Simulation summary

Calculations on MnZr3Sc3As2 (space group P31m) with MVS yield an electronic density of states near the Fermi level (within about 0.4 eV) of 1.010 states/eV per atom.
With TM, we obtain for NbTi4HfN6 (space group P4mm) an electronic density of states near the Fermi level (within about 0.4 eV) of 0.409 states/eV per atom.
Calculations on CoRu3NbTi3 (space group Amm2) with r2SCAN meta-GGA yield an electronic density of states near the Fermi level (within about 0.4 eV) of 0.454 states/eV per atom, a spin polarisation near the Fermi level of 32.47 % and a highest spin moment of any atom of 1.624 μB.
With r2SCAN+SOC, we obtain for Ti incorporated on the Ta sublattice in NiPt2Ta (space group Pmmn) (on 1 of 8 sublattice sites) an electronic density of states near the Fermi level (within about 0.4 eV) of 0.554 states/eV per atom.
With GGA-PBEsol, we obtain for InCu2BaSeS3 (space group Cm) an electronic density of states near the Fermi level (within about 0.4 eV) of 0.323 states/eV per atom and an energy of mixing ΔE_mix (reference states: BaCu2InS4 and BaCu2InSe4, both in space group I-42m) of 4.753 meV per atom.
With vdW-DF-cx, we obtain for a neutral Ru-on-Ni antisite (12-fold site) in La6RuNi4Al3Sn (space group P-6m2) (30-atom cell) (remark: doubtful: the average over energy may be far from the value at the Fermi level itself, and can even change the other way) an electronic density of states near the Fermi level (within about 0.4 eV) of 0.916 states/eV per atom.
Calculations on a neutral Se vacancy (site 1 of 4) in Ta2NbMoSe8 (space group P-6m2) (36-atom cell) with HSE06 hybrid DFT yield an electronic density of states near the Fermi level (within about 0.4 eV) of 0.491 states/eV per atom.
With MS0, we obtain for a neutral Mo-on-W antisite (next to 6 Nb and 2 W) in Nb3W3Mo2 (space group R-3m) (32-atom cell) an electronic density of states near the Fermi level (within about 0.4 eV) of 0.536 states/eV per atom.
With rVV10+SOC, we obtain for Zn2CoFeHf8 (space group I4/mmm) an electronic density of states near the Fermi level (within about 0.4 eV) of 0.767 states/eV per atom, a highest spin moment of any atom of 0.840 μB and a largest magnitude of the atomic orbital moment μL of 0.052 μB.
Calculations on P incorporated on the C sublattice (site 1 of 2) in Ti2CN (space group P-1) (on 1 of 6 sublattice sites) with r2SCAN+D3(BJ) yield an electronic density of states near the Fermi level (within about 0.4 eV) of 0.333 states/eV per atom.
With DFT-LDA, we obtain for the neutral Pd self-interstitial in Sn4In2PdSr2 (space group I4/mmm) (36-atom supercell) an electronic density of states near the Fermi level (within about 0.4 eV) of 0.476 states/eV per atom.
Calculations on a neutral vacant N site (next to 1 Hf and 5 Ti) in ordered Hf0.5Ti2.5N2 (space group P-1) (30-atom supercell) with GGA-PBEsol yield an electronic density of states near the Fermi level (within about 0.4 eV) of 0.628 states/eV per atom.
Calculations on AgKF3 (space group I4/mcm) with DFT-LDA yield an electronic density of states near the Fermi level (within about 0.4 eV) of 0.269 states/eV per atom.
Calculations on Na incorporated on the Ti sublattice in L12 Pd3Ti (on 1 of 8 sublattice sites) with HSE06 hybrid DFT (remark: doubtful) yield an electronic density of states near the Fermi level (within about 0.4 eV) of 0.168 states/eV per atom.
Calculations on Ru incorporated on the Al sublattice in D03 AlCu3 (on 1 of 8 sublattice sites) with AM05 yield an electronic density of states near the Fermi level (within about 0.4 eV) of 0.346 states/eV per atom.
Calculations on Ag incorporated on the Co sublattice in CoCsCl3 (space group P63/mmc) (on 1 of 6 sublattice sites) with WC yield an electronic density of states near the Fermi level (within about 0.4 eV) of 0.654 states/eV per atom, a spin polarisation near the Fermi level of -73.15 %, a M_tot per cell of 16 μB and a highest spin moment of any atom of 2.520 μB.
Calculations on SnInAu6Sc8 (space group C2/m) with DFT-LDA yield an electronic density of states near the Fermi level (within about 0.4 eV) of 0.883 states/eV per atom.
With optB86b-vdW, we obtain for PtSn2TaSe8 (space group P3m1) an electronic density of states near the Fermi level (within about 0.4 eV) of 0.229 states/eV per atom.
With GGA-PBEsol, we obtain for NaRaAgAs2 (space group F222) an electronic density of states near the Fermi level (within about 0.4 eV) of 0.271 states/eV per atom, a polycrystalline shear modulus in the Voigt-Reuss-Hill approximation of 26.80 GPa, an isotropic Young's modulus in the Voigt–Reuss–Hill (VRH) scheme of 67.55 GPa, an isotropic Poisson ratio (VRH) of 0.260, an isotropic aggregate VP of 3.484 km s⁻¹ and a polycrystalline transverse sound velocity of 1.984 km s⁻¹.
With BEEF-vdW, we obtain for CdBa (space group Pmma) an electronic density of states near the Fermi level (within about 0.4 eV) of 0.893 states/eV per atom.
With HSE06 hybrid DFT, we obtain for a neutral Br-on-Te antisite defect in CoTeBr (space group Pmmn) (24-atom supercell) an electronic density of states near the Fermi level (within about 0.4 eV) of 0.208 states/eV per atom, a spin polarisation near the Fermi level of -7.92 %, a M_tot per cell of 3.096 μB and a highest spin moment of any atom of 1.078 μB.
Calculations on ordered HgSn2Te0.5S0.5Se2 (space group Cmmm) with r2SCAN-L yield an electronic density of states near the Fermi level (within about 0.4 eV) of 0.331 states/eV per atom.
With optB88-vdW, we obtain for Pd incorporated on the Au sublattice (site 2 of 5) in InZnAu14 (space group P4/mmm) (on 1 of 28 sublattice sites) an electronic density of states near the Fermi level (within about 0.4 eV) of 0.319 states/eV per atom.
Calculations on C incorporated on the N sublattice (site 5 of 8) in CrMo2WN4 (space group P3m1) (4.17% C-doped) with v2-sregTM (remark: doubtful: the average over energy may be far from the value at the Fermi level itself, and can even change the other way) yield an electronic density of states near the Fermi level (within about 0.4 eV) of 0.467 states/eV per atom.